Computed values

Q: What does mBEEF give for Hf₂SnGeO₈ [I-4m2] (remark: doubtful: it includes the strain energy of another functional's geometry)?
A: The mixing energy relative to HfGeO₄ and HfSnO₄ in the I41/amd structure is 11.69 meV atom⁻¹.